Relaxed structures from a DFT study of Pt on W's site at the ⟨100⟩ edge dislocation in W (Im-3m)

They can include metastable forms and reference structures, such as a clean host or a free molecule. Learned potentials proposed many of the starting structures, and made any amorphous part.

The defect in the dipole's cell (PtW587), relaxed in PBEsol with the first 382 atoms held:
588
Lattice="33.445 0 0 0.0809 31.2054 2.2307 0 0 8.9226" pbc="T T T"
W 15.821 0.064 2.232
W 12.425 0.322 2.232
W 24.232 1.835 2.231
W 20.968 1.888 2.232
W 27.504 1.912 2.231
W 30.802 2.045 2.232
W 17.658 2.068 2.232
W 0.664 2.185 2.232
W 3.999 2.333 2.232
W 14.274 2.309 2.232
W 7.396 2.539 2.232
W 10.779 2.627 2.232
W 22.636 4.068 2.231
W 25.859 4.076 2.231
W 19.402 4.161 2.232
W 29.096 4.163 2.231
W 16.137 4.323 2.232
W 32.348 4.284 2.231
W 2.171 4.414 2.232
W 12.809 4.541 2.233
W 5.481 4.56 2.232
W 8.957 4.834 2.232
W 21.084 6.326 2.231
W 24.266 6.288 2.231
W 27.449 6.329 2.231
W 17.896 6.437 2.232
W 30.641 6.422 2.231
W 0.392 6.541 2.232
W 14.69 6.59 2.232
W 3.595 6.667 2.232
W 11.393 6.681 2.233
W 6.807 6.814 2.232
W 22.718 8.534 2.231
W 25.854 8.534 2.232
W 19.59 8.608 2.232
W 28.993 8.598 2.231
W 16.487 8.743 2.232
W 32.126 8.707 2.232
W 1.792 8.837 2.232
W 13.454 8.913 2.232
W 4.85 8.987 2.232
W 7.802 9.185 2.233
W 10.563 9.183 2.232
W 21.205 10.814 2.231
W 24.3 10.77 2.231
W 27.401 10.803 2.231
W 18.135 10.932 2.232
W 30.495 10.9 2.231
W 0.12 11.032 2.232
W 15.109 11.109 2.232
W 3.159 11.185 2.232
W 12.132 11.34 2.232
W 6.156 11.366 2.233
W 9.147 11.52 2.232
W 22.769 13.034 2.231
W 25.846 13.027 2.231
W 19.71 13.134 2.232
W 28.918 13.105 2.231
W 31.969 13.237 2.232
W 16.683 13.304 2.232
W 13.679 13.516 2.232
W 21.245 15.331 2.231
W 24.306 15.262 2.231
W 27.367 15.314 2.231
W 30.408 15.446 2.232
W 18.22 15.505 2.232
W 15.21 15.702 2.232
W 22.773 17.513 2.232
W 25.827 17.508 2.231
W 28.854 17.647 2.232
W 19.751 17.691 2.232
W 16.747 17.902 2.232
W 24.283 19.686 2.232
W 27.274 19.84 2.231
W 21.297 19.866 2.232
W 18.321 20.097 2.232
W 22.867 22.024 2.232
W 25.628 22.022 2.231
W 19.975 22.294 2.232
W 16.943 22.464 2.232
W 26.622 24.393 2.232
W 22.036 24.525 2.231
W 18.74 24.617 2.232
W 24.471 26.372 2.232
W 27.949 26.646 2.232
W 20.621 26.665 2.232
W 17.293 26.883 2.232
W 22.651 28.58 2.232
W 26.033 28.667 2.232
W 19.156 28.898 2.232
W 29.43 28.874 2.232
W 15.771 29.138 2.232
W 24.314 30.817 2.231
W 21.004 30.885 2.232
W 27.634 30.936 2.232
W 17.608 31.142 2.232
W 30.98 31.095 2.232
W 14.101 0.205 4.463
W 22.601 1.844 4.462
W 25.863 1.861 4.462
W 19.317 1.969 4.462
W 29.15 1.976 4.462
W 32.454 2.115 4.462
W 15.971 2.182 4.463
W 2.324 2.257 4.463
W 5.684 2.424 4.463
W 12.457 2.529 4.462
W 9.075 2.605 4.463
W 21.022 4.102 4.462
W 24.245 4.059 4.462
W 27.475 4.113 4.462
W 17.77 4.238 4.462
W 30.719 4.221 4.462
W 0.532 4.348 4.462
W 14.488 4.428 4.463
W 3.808 4.481 4.462
W 7.179 4.674 4.463
W 10.594 4.912 4.462
W 22.674 6.297 4.462
W 25.855 6.3 4.462
W 19.489 6.374 4.462
W 29.042 6.37 4.462
W 16.29 6.512 4.463
W 32.237 6.48 4.462
W 1.988 6.603 4.462
W 5.187 6.731 4.463
W 13.061 6.655 4.463
W 8.479 6.904 4.462
W 24.284 8.525 4.462
W 21.151 8.563 4.462
W 27.423 8.559 4.462
W 30.56 8.65 4.462
W 18.032 8.67 4.462
W 0.24 8.77 4.463
W 14.951 8.826 4.463
W 3.329 8.908 4.463
W 11.968 9.009 4.462
W 6.335 9.067 4.464
W 9.197 9.36 4.463
W 22.75 10.782 4.462
W 25.85 10.777 4.462
W 28.95 10.845 4.462
W 19.666 10.865 4.462
W 16.614 11.014 4.463
W 32.033 10.962 4.462
W 1.644 11.107 4.463
W 13.614 11.212 4.463
W 4.661 11.273 4.463
W 7.637 11.475 4.463
W 10.658 11.481 4.463
W 24.307 13.019 4.462
W 21.236 13.073 4.462
W 27.384 13.057 4.462
W 18.192 13.211 4.462
W 30.446 13.166 4.462
W 0.043 13.313 4.463
W 15.179 13.408 4.463
W 12.176 13.619 4.463
W 22.773 15.28 4.462
W 25.84 15.273 4.462
W 19.729 15.409 4.462
W 28.889 15.375 4.462
W 16.715 15.603 4.463
W 24.299 17.484 4.462
W 21.254 17.587 4.462
W 27.344 17.567 4.462
W 18.251 17.799 4.463
W 22.772 19.725 4.462
W 25.793 19.731 4.462
W 28.769 19.934 4.463
W 19.815 19.994 4.463
W 16.815 20.193 4.462
W 24.233 21.846 4.462
W 27.095 22.14 4.462
W 21.462 22.197 4.463
W 18.479 22.38 4.463
W 24.951 24.303 4.463
W 28.242 24.476 4.462
W 20.368 24.551 4.462
W 17.139 24.695 4.463
W 22.834 26.295 4.463
W 26.25 26.533 4.463
W 18.942 26.778 4.462
W 24.354 28.601 4.462
W 20.972 28.678 4.463
W 27.746 28.783 4.462
W 17.459 29.025 4.463
W 22.663 30.819 4.462
W 25.969 30.86 4.463
W 19.329 31.001 4.462
W 29.31 31.017 4.463
W 15.821 0.064 6.694
W 12.425 0.322 6.694
W 24.232 1.835 6.693
W 20.968 1.888 6.693
W 27.504 1.912 6.693
W 30.802 2.045 6.693
W 17.658 2.068 6.693
W 0.664 2.185 6.693
W 3.999 2.333 6.693
W 14.274 2.309 6.694
W 7.396 2.539 6.694
W 10.779 2.627 6.694
W 22.636 4.068 6.693
W 25.859 4.076 6.693
W 19.402 4.161 6.693
W 29.096 4.163 6.693
W 16.137 4.323 6.693
W 32.348 4.284 6.693
W 2.171 4.414 6.693
W 12.809 4.541 6.694
W 5.481 4.56 6.694
W 8.957 4.834 6.694
W 21.084 6.326 6.693
W 24.266 6.288 6.693
W 27.449 6.329 6.693
W 17.896 6.437 6.693
W 30.641 6.422 6.693
W 0.392 6.541 6.693
W 14.69 6.59 6.693
W 3.595 6.667 6.693
W 11.393 6.681 6.694
W 6.807 6.814 6.693
W 22.718 8.534 6.693
W 25.854 8.534 6.693
W 19.59 8.608 6.693
W 28.993 8.598 6.693
W 16.487 8.743 6.693
W 32.126 8.707 6.693
W 1.792 8.837 6.693
W 13.454 8.913 6.693
W 4.85 8.987 6.694
W 7.802 9.185 6.694
W 10.563 9.183 6.694
W 21.205 10.814 6.693
W 24.3 10.77 6.692
W 27.401 10.803 6.693
W 18.135 10.932 6.693
W 30.495 10.9 6.693
W 0.12 11.032 6.693
W 15.109 11.109 6.693
W 3.159 11.185 6.693
W 12.132 11.34 6.693
W 6.156 11.366 6.694
W 9.147 11.52 6.694
W 22.769 13.034 6.693
W 25.846 13.027 6.693
W 19.71 13.134 6.693
W 28.918 13.105 6.693
W 31.969 13.237 6.693
W 16.683 13.304 6.693
W 13.679 13.516 6.694
W 21.245 15.331 6.693
W 24.306 15.262 6.693
W 27.367 15.314 6.692
W 30.408 15.446 6.693
W 18.22 15.505 6.693
W 15.21 15.702 6.693
W 22.773 17.513 6.693
W 25.827 17.508 6.693
W 28.854 17.647 6.693
W 19.751 17.691 6.693
W 16.747 17.902 6.693
W 24.283 19.686 6.693
W 27.274 19.84 6.693
W 21.297 19.866 6.693
W 18.321 20.097 6.693
W 22.867 22.024 6.693
W 25.628 22.022 6.692
W 19.975 22.294 6.693
W 16.943 22.464 6.693
W 26.622 24.393 6.693
W 22.036 24.525 6.692
W 18.74 24.617 6.693
W 24.471 26.372 6.693
W 27.949 26.646 6.693
W 20.621 26.665 6.693
W 17.293 26.883 6.693
W 22.651 28.58 6.693
W 26.033 28.667 6.693
W 19.156 28.898 6.693
W 29.43 28.874 6.694
W 15.771 29.138 6.694
W 24.314 30.817 6.693
W 21.004 30.885 6.693
W 27.634 30.936 6.693
W 17.608 31.142 6.693
W 30.98 31.095 6.693
W 14.101 0.205 8.925
W 22.601 1.844 8.924
W 25.863 1.861 8.924
W 19.317 1.969 8.924
W 29.15 1.976 8.924
W 32.454 2.115 8.924
W 15.971 2.182 8.924
W 2.324 2.257 8.924
W 5.684 2.424 8.925
W 12.457 2.529 8.924
W 9.075 2.605 8.925
W 21.022 4.102 8.924
W 24.245 4.059 8.924
W 27.475 4.113 8.924
W 17.77 4.238 8.924
W 30.719 4.221 8.924
W 0.532 4.348 8.924
W 14.488 4.428 8.925
W 3.808 4.481 8.924
W 7.179 4.674 8.924
W 10.594 4.912 8.924
W 22.674 6.297 8.924
W 25.855 6.3 8.924
W 19.489 6.374 8.924
W 29.042 6.37 8.923
W 16.29 6.512 8.924
W 32.237 6.48 8.924
W 1.988 6.603 8.924
W 5.187 6.731 8.925
W 13.061 6.655 8.925
W 8.479 6.904 8.924
W 24.284 8.525 8.924
W 21.151 8.563 8.924
W 27.423 8.559 8.924
W 30.56 8.65 8.924
W 18.032 8.67 8.924
W 0.24 8.77 8.924
W 14.951 8.826 8.924
W 3.329 8.908 8.924
W 11.968 9.009 8.924
W 6.335 9.067 8.925
W 9.196 9.36 8.925
W 22.75 10.782 8.924
W 25.85 10.777 8.924
W 28.95 10.845 8.924
W 19.666 10.865 8.924
W 16.614 11.014 8.925
W 32.033 10.962 8.924
W 1.644 11.107 8.925
W 13.614 11.212 8.924
W 4.661 11.273 8.925
W 7.637 11.475 8.925
W 10.658 11.481 8.925
W 24.307 13.019 8.924
W 21.236 13.073 8.924
W 27.384 13.057 8.924
W 18.192 13.211 8.924
W 30.446 13.166 8.924
W 0.043 13.313 8.925
W 15.179 13.408 8.924
W 12.176 13.619 8.925
W 22.773 15.28 8.924
W 25.84 15.273 8.924
W 19.729 15.409 8.924
W 28.889 15.375 8.924
W 16.715 15.603 8.924
W 24.299 17.484 8.923
W 21.254 17.587 8.923
W 27.344 17.567 8.923
W 18.251 17.799 8.923
W 22.772 19.725 8.923
W 25.793 19.731 8.923
W 28.769 19.934 8.923
W 19.815 19.994 8.923
W 16.815 20.193 8.923
W 24.233 21.846 8.923
W 27.095 22.14 8.923
W 21.462 22.197 8.924
W 18.479 22.38 8.923
W 24.951 24.303 8.924
W 28.242 24.476 8.923
W 20.368 24.551 8.923
W 17.139 24.695 8.923
W 22.834 26.295 8.924
W 26.25 26.533 8.923
W 18.942 26.778 8.923
W 24.354 28.601 8.923
W 20.972 28.678 8.924
W 27.746 28.783 8.923
W 17.459 29.025 8.923
W 22.663 30.819 8.923
W 25.969 30.86 8.923
W 19.329 31.001 8.923
W 29.31 31.017 8.923
W 2.449 0.113 2.232
W 5.795 0.27 2.232
W 9.116 0.39 2.232
W 1.558 13.393 2.232
W 4.577 13.559 2.233
W 7.603 13.698 2.233
W 10.656 13.694 2.232
W 33.436 15.603 2.232
W 3.021 15.758 2.232
W 6.062 15.894 2.231
W 9.125 15.943 2.232
W 12.185 15.874 2.232
W 31.873 17.814 2.231
W 1.461 17.971 2.231
W 4.513 18.1 2.232
W 13.719 18.073 2.232
W 7.582 18.177 2.231
W 10.659 18.174 2.231
W 30.271 20.022 2.231
W 33.311 20.174 2.233
W 2.936 20.304 2.233
W 15.295 20.275 2.231
W 9.127 20.435 2.233
W 12.224 20.393 2.233
W 28.579 22.219 2.233
W 31.638 22.369 2.231
W 1.303 22.499 2.234
W 4.415 22.608 2.196
W 13.839 22.599 2.231
W 7.595 22.673 2.196
W 10.712 22.672 2.234
W 29.834 24.54 2.231
W 33.037 24.665 2.233
W 2.787 24.785 2.234
W 15.533 24.769 2.231
W 9.164 24.919 2.233
W 12.345 24.88 2.233
W 31.258 26.792 2.232
W 1.081 26.922 2.231
W 4.335 27.045 2.23
W 14.027 27.045 2.232
W 7.57 27.132 2.23
W 10.793 27.137 2.231
W 32.763 29.023 2.232
W 2.627 29.162 2.231
W 5.925 29.292 2.23
W 12.463 29.32 2.232
W 9.197 29.372 2.231
W 6.028 20.429 2.254
W 5.979 24.849 2.262
W 0.783 0.036 4.463
W 4.12 0.189 4.462
W 7.46 0.345 4.462
W 10.765 0.387 4.463
W 3.068 13.474 4.463
W 6.086 13.639 4.463
W 9.131 13.721 4.463
W 31.923 15.524 4.463
W 1.506 15.682 4.463
W 4.541 15.831 4.463
W 13.7 15.798 4.463
W 7.59 15.933 4.463
W 10.657 15.926 4.463
W 30.361 17.733 4.462
W 33.385 17.893 4.462
W 2.978 18.027 4.463
W 15.238 17.996 4.462
W 6.045 18.146 4.463
W 12.195 18.133 4.463
W 9.128 18.176 4.463
W 31.787 20.101 4.462
W 1.4 20.244 4.463
W 4.468 20.333 4.463
W 13.763 20.343 4.462
W 7.593 20.397 4.463
W 10.676 20.424 4.463
W 30.104 22.298 4.462
W 33.205 22.436 4.462
W 15.395 22.537 4.463
W 2.914 22.558 4.463
W 12.263 22.643 4.463
Pt 6.007 22.673 4.461
W 9.1 22.679 4.462
W 31.442 24.602 4.463
W 1.192 24.726 4.463
W 13.939 24.832 4.462
W 4.357 24.875 4.464
W 7.599 24.943 4.463
W 10.755 24.909 4.463
W 29.621 26.726 4.463
W 32.896 26.859 4.463
W 2.7 26.996 4.463
W 15.66 26.968 4.463
W 5.954 27.093 4.463
W 12.409 27.105 4.463
W 9.193 27.16 4.463
W 31.106 28.95 4.463
W 0.974 29.092 4.463
W 4.28 29.231 4.463
W 14.111 29.237 4.463
W 7.564 29.345 4.463
W 10.829 29.364 4.463
W 32.647 31.17 4.462
W 2.45 0.111 6.693
W 5.795 0.27 6.694
W 9.114 0.389 6.694
W 1.558 13.393 6.694
W 4.577 13.559 6.693
W 7.603 13.698 6.694
W 10.656 13.694 6.694
W 33.437 15.602 6.694
W 3.021 15.758 6.694
W 6.063 15.894 6.696
W 9.125 15.943 6.694
W 12.185 15.874 6.694
W 31.873 17.814 6.693
W 1.461 17.971 6.694
W 4.513 18.1 6.695
W 13.719 18.073 6.693
W 7.582 18.177 6.695
W 10.659 18.174 6.695
W 30.271 20.021 6.693
W 33.311 20.174 6.692
W 2.937 20.304 6.693
W 15.294 20.275 6.693
W 6.029 20.428 6.672
W 9.128 20.435 6.693
W 12.223 20.393 6.692
W 28.58 22.219 6.692
W 31.638 22.369 6.694
W 1.303 22.499 6.691
W 4.417 22.608 6.729
W 13.838 22.599 6.694
W 7.595 22.672 6.729
W 10.711 22.672 6.691
W 29.834 24.54 6.694
W 33.037 24.666 6.692
W 2.787 24.785 6.693
W 5.979 24.849 6.664
W 15.533 24.769 6.694
W 9.165 24.92 6.692
W 12.345 24.88 6.693
W 31.258 26.792 6.693
W 1.081 26.922 6.695
W 4.334 27.046 6.697
W 14.027 27.045 6.693
W 7.57 27.132 6.696
W 10.793 27.138 6.695
W 32.763 29.023 6.694
W 2.627 29.162 6.694
W 5.925 29.292 6.696
W 12.463 29.32 6.694
W 9.198 29.372 6.695
W 0.783 0.035 8.924
W 4.12 0.189 8.925
W 7.459 0.345 8.925
W 10.765 0.387 8.924
W 3.068 13.475 8.924
W 6.086 13.639 8.925
W 9.13 13.723 8.925
W 31.923 15.523 8.924
W 1.507 15.683 8.924
W 4.541 15.832 8.924
W 13.701 15.797 8.924
W 7.589 15.934 8.924
W 10.656 15.927 8.924
W 30.362 17.732 8.924
W 33.386 17.893 8.924
W 2.984 18.039 8.924
W 15.238 17.995 8.924
W 12.195 18.133 8.924
W 6.046 18.166 8.925
W 9.122 18.187 8.924
W 31.787 20.099 8.924
W 1.397 20.243 8.924
W 13.762 20.342 8.924
W 4.48 20.358 8.924
W 7.578 20.425 8.924
W 10.678 20.424 8.924
W 30.1 22.299 8.924
W 33.187 22.436 8.924
W 15.398 22.537 8.924
W 2.855 22.556 8.924
W 6.006 22.647 8.924
W 12.281 22.643 8.924
W 9.159 22.681 8.923
W 31.442 24.603 8.924
W 1.193 24.726 8.924
W 4.388 24.841 8.924
W 13.939 24.834 8.924
W 7.571 24.909 8.924
W 10.754 24.91 8.924
W 29.621 26.726 8.924
W 32.896 26.859 8.924
W 2.711 26.985 8.925
W 15.66 26.969 8.924
W 5.954 27.074 8.924
W 9.184 27.147 8.924
W 12.409 27.105 8.924
W 31.104 28.95 8.924
W 0.975 29.091 8.924
W 4.281 29.231 8.924
W 14.112 29.238 8.924
W 7.565 29.345 8.924
W 10.828 29.363 8.924
W 32.647 31.171 8.924

The defect in the perfect supercell (PtW251), relaxed in PBEsol with the first 46 atoms held:
252
Lattice="22.0824 0 0 11.0412 20.0759 0 0 0 8.9226" pbc="T T T"
W 11.041 2.231 0
W 11.041 6.692 0
W 9.464 8.923 0
W 12.619 8.923 0
W 17.35 11.153 0
W 20.505 11.153 0
W 23.66 11.153 0
W 26.814 11.153 0
W 22.082 13.384 0
W 22.082 17.845 0
W 11.041 0 2.231
W 11.041 4.461 2.231
W 9.464 6.692 2.231
W 12.619 6.692 2.231
W 7.887 8.923 2.231
W 11.041 8.923 2.231
W 14.196 8.923 2.231
W 18.928 11.153 2.231
W 22.082 11.153 2.231
W 25.237 11.153 2.231
W 20.505 13.384 2.231
W 23.66 13.384 2.231
W 22.082 15.615 2.231
W 11.041 2.231 4.461
W 11.041 6.692 4.461
W 9.464 8.923 4.461
W 12.619 8.923 4.461
W 17.35 11.153 4.461
W 20.505 11.153 4.461
W 23.66 11.153 4.461
W 26.814 11.153 4.461
W 22.082 13.384 4.461
W 22.082 17.845 4.461
W 11.041 0 6.692
W 11.041 4.461 6.692
W 9.464 6.692 6.692
W 12.619 6.692 6.692
W 7.887 8.923 6.692
W 11.041 8.923 6.692
W 14.196 8.923 6.692
W 18.928 11.153 6.692
W 22.082 11.153 6.692
W 25.237 11.153 6.692
W 20.505 13.384 6.692
W 23.66 13.384 6.692
W 22.082 15.615 6.692
W 12.62 0 0.001
W 15.786 0 0.001
W 18.967 -0.002 0.001
W 4.732 2.231 0
W 7.887 2.229 0
W 14.196 2.229 0
W 1.599 2.265 0.002
W 6.311 4.463 0
W 9.464 4.461 0
W 12.618 4.461 0
W 15.772 4.462 0
W 18.92 4.473 0
W 22.082 4.462 0
W 4.732 6.692 0
W 7.886 6.692 0
W 14.196 6.691 0
W 17.35 6.692 0
W 20.506 6.69 0
W 23.658 6.691 0
W 6.309 8.922 -0.001
W 15.774 8.924 0
W 18.927 8.924 0
W 22.082 8.923 0
W 25.237 8.924 0
W 7.886 11.152 0
W 11.041 11.153 0
W 14.196 11.153 0
W 9.466 13.385 0
W 12.618 13.386 0
W 15.774 13.384 0
W 18.927 13.385 0
W 25.237 13.384 0
W 28.392 13.384 0
W 11.041 15.614 -0.001
W 14.203 15.603 -0.001
W 17.352 15.614 -0.001
W 20.505 15.615 0
W 23.659 15.615 0
W 26.813 15.613 0
W 29.962 15.603 0
W 12.64 17.816 0.003
W 15.772 17.846 0
W 18.927 17.847 0
W 25.237 17.847 -0.001
W 4.734 0 2.228
W 7.886 0 2.231
W 14.196 0 2.231
W 17.349 -0.001 2.229
W 3.156 2.232 2.23
W 6.31 2.231 2.229
W 9.464 2.23 2.231
W 12.619 2.231 2.231
W 15.773 2.23 2.23
W 18.928 2.232 2.23
W 22.083 2.202 2.204
W 4.731 4.461 2.231
W 7.886 4.462 2.231
W 14.196 4.461 2.23
W 17.351 4.46 2.231
W 20.506 4.46 2.232
W 23.658 4.462 2.232
W 6.31 6.693 2.231
W 15.772 6.693 2.231
W 18.927 6.693 2.231
W 22.082 6.69 2.233
W 25.238 6.693 2.231
W 17.351 8.921 2.231
W 20.505 8.921 2.23
W 23.659 8.921 2.23
W 26.813 8.922 2.231
W 6.31 11.154 2.23
W 9.465 11.155 2.23
W 12.618 11.155 2.23
W 15.772 11.155 2.231
W 7.886 13.383 2.231
W 11.041 13.386 2.232
W 14.196 13.383 2.231
W 17.352 13.383 2.231
W 26.813 13.383 2.231
W 9.465 15.614 2.232
W 12.617 15.617 2.232
W 15.773 15.616 2.231
W 18.927 15.615 2.231
W 25.237 15.615 2.23
W 28.392 15.616 2.232
W 14.197 17.845 2.23
W 17.351 17.845 2.229
W 20.505 17.846 2.23
W 23.659 17.845 2.231
W 26.814 17.845 2.23
W 29.969 17.844 2.23
W 11.04 17.875 2.203
W 1.601 0 2.261
W 20.484 0.001 2.266
W 0 0 4.461
W 3.169 0 4.461
W 6.311 0 4.46
W 9.464 0 4.461
W 12.618 0 4.461
W 15.771 0 4.462
W 18.914 0 4.46
W 1.576 2.233 4.461
W 4.731 2.231 4.46
W 7.885 2.231 4.462
W 14.197 2.231 4.461
W 17.351 2.231 4.462
W 20.507 2.232 4.462
W 22.082 4.444 4.462
W 3.153 4.461 4.461
W 6.311 4.462 4.461
W 9.465 4.462 4.461
W 12.618 4.462 4.462
W 15.772 4.463 4.462
W 18.928 4.461 4.462
W 4.732 6.691 4.461
W 7.887 6.692 4.462
W 14.196 6.692 4.461
W 17.351 6.69 4.461
W 20.506 6.69 4.462
W 23.659 6.691 4.461
W 6.309 8.922 4.461
W 15.774 8.923 4.462
W 18.928 8.922 4.461
W 22.082 8.922 4.461
W 25.236 8.922 4.461
W 7.887 11.154 4.461
W 11.042 11.154 4.461
W 14.195 11.154 4.461
W 9.465 13.385 4.461
W 12.618 13.386 4.461
W 15.773 13.386 4.461
W 18.928 13.383 4.462
W 25.237 13.384 4.461
W 28.392 13.385 4.461
W 11.042 15.632 4.461
W 14.195 15.615 4.461
W 17.352 15.613 4.461
W 20.505 15.614 4.461
W 23.659 15.614 4.462
W 26.813 15.614 4.462
W 29.97 15.615 4.461
W 12.617 17.844 4.46
W 15.772 17.845 4.46
W 18.927 17.845 4.461
W 25.238 17.845 4.461
W 28.392 17.845 4.462
W 31.547 17.843 4.461
W 1.601 -0.001 6.655
W 4.734 0.001 6.692
W 7.887 0 6.691
W 14.196 0 6.692
W 17.348 0 6.694
W 20.48 0.001 6.658
W 3.154 2.232 6.692
W 6.309 2.231 6.692
W 9.464 2.231 6.691
W 12.618 2.23 6.692
W 15.772 2.231 6.694
W 18.927 2.231 6.692
W 22.084 2.201 6.719
W 4.731 4.46 6.691
W 7.886 4.461 6.692
W 14.196 4.461 6.692
W 17.351 4.46 6.691
W 20.506 4.459 6.691
W 23.658 4.461 6.69
W 6.31 6.693 6.691
W 15.772 6.693 6.692
W 18.927 6.693 6.691
W 22.082 6.69 6.69
W 25.237 6.693 6.691
W 17.351 8.921 6.692
W 20.505 8.921 6.692
W 23.659 8.921 6.692
W 26.813 8.921 6.692
W 6.31 11.154 6.691
W 9.465 11.155 6.692
W 12.618 11.155 6.692
W 15.772 11.155 6.692
W 7.886 13.383 6.692
W 11.042 13.386 6.69
W 14.196 13.383 6.691
W 17.352 13.383 6.692
W 26.813 13.383 6.692
W 9.466 15.614 6.69
W 12.618 15.616 6.69
W 15.773 15.616 6.691
W 18.927 15.615 6.692
W 25.237 15.614 6.692
W 28.392 15.615 6.691
W 14.196 17.844 6.692
W 17.351 17.846 6.692
W 20.505 17.845 6.691
W 23.659 17.846 6.692
W 26.813 17.845 6.694
W 29.968 17.844 6.692
W 11.041 17.874 6.718
Pt -0.002 -0.002 8.916
W 3.115 0.002 8.921
W 6.296 0 8.921
W 9.463 0 8.921
W 17.352 2.23 8.922
W 20.484 2.261 8.921
W 3.162 4.472 8.922
W 28.391 17.845 8.922
W 31.524 17.809 8.921
